Within r2SCAN, a (11-20) slab of Li3CuCl4 in R3m, #160 (5.7 Å thick) is found to have an ionization potential (IP) of 5.28 eV.
Within r2SCAN, the (001) surface of CsC2N5 in C2/c (9.0 Å film) is found to have an ionization potential (IP) of 6.83 eV.
Within LDA, a (100) slab of Cs2TlCl5 in I4mm, #107 (19.3 Å thick) is found to have an ionization potential (IP) of 7.06 eV.
Within HISS, a (110) slab of MoO2 (molybdenum dioxide) in Fm-3m, #225 (8.7 Å thick) is found to have an ionization potential (IP) of 5.57 eV.
A sheet of ScAgP2Se6 in P-31c, #163 (2-layer) was studied in rVV10, where its ionization potential (IP) equals 5.77 eV.
Within HISS, a (001) slab of NaCuZrTe3 in Pnma, #62 (16.3 Å thick) is found to have an ionization potential (IP) of 5.25 eV.
A sheet of GaS2 in P-1, #2 (layer count 1) was studied in HISS, where its ionization potential (IP) equals 6.09 eV.
A (0001) slab of NpBr3 (neptunium tribromide) in P63/m, #176 (6.5 Å thick) was studied in HSE06 (remark: doubtful), where its ionization potential (IP) equals 6.32 eV.
A (001) slab of Pb2PdCl6 in P21/c, #14 (4.0 Å thick) was studied in rev-vdW-DF2, where its ionization potential (IP) equals 6.61 eV.
Within HSE06, a (001) slab of Na4SnSe4 in P-421c, #114 (3.6 Å thick) is found to have an ionization potential (IP) of 6.16 eV.
A (010) slab of K2PdS2 in Cmc21, #36 (5.7 Å thick) was studied in r2SCAN+SOC, where its ionization potential (IP) equals 2.78 eV.
Within optPBE-vdW, a (110) slab of La2OSe2 in Cmc21, #36 (12.0 Å thick) is found to have an ionization potential (IP) of 5.13 eV.
The (110) surface of Bi3Te2Se2 in C2/m (8.3 Å film) was studied in PBEsol, where its ionization potential (IP) equals 4.19 eV.
Within r2SCAN, a (11-20) slab of CdSnO3 (cadmium metastannate) in R3c, #161 (5.5 Å thick) is found to have an ionization potential (IP) of 6.54 eV.
A sheet of Bi2SSeI2 in Pm, #6 (2-layer) was studied in r2SCAN+D3(BJ) (remark: doubtful), where its ionization potential (IP) equals 6.18 eV.
A (101) slab of PdTl2Br2Cl4 in I4/mmm, #139 (11.3 Å thick) was studied in PBEsol, where its ionization potential (IP) equals 6.64 eV.
Within r2SCAN+D3(BJ), a (11-20) slab of MgCd4S3Se2 in R3m, #160 (4.2 Å thick) is found to have an ionization potential (IP) of 6.20 eV.
Within PBEsol, a sheet of Nb2Mo2O11 in R-3m, #166 (2-layer) is found to have an ionization potential (IP) of 8.74 eV.
Within r2SCAN, the (11-20) surface of Li2ZrF6 in P-31m (10.0 Å film) is found to have an ionization potential (IP) of 8.67 eV.
Within PBEsol, the (010) surface of InAl3P4 in Cm (3.9 Å film) is found to have an ionization potential (IP) of 5.90 eV.
Within r2SCAN, a (110) slab of Pb2CdSeTe2 in C2/m, #12 (8.3 Å thick) is found to have an ionization potential (IP) of 4.95 eV.
Within HISS+SOC, the (100) surface of Rb2NiSb2 in Cmcm (14.7 Å film) is found to have an ionization potential (IP) of 3.48 eV.
Within r2SCAN, a (010) slab of Ti2Te3 in C2/m, #12 (3.7 Å thick) is found to have an ionization potential (IP) of 4.99 eV.
Within HSE06, the (001) surface of NaHF2 in Pnnm (5.2 Å film) is found to have an ionization potential (IP) of 9.40 eV.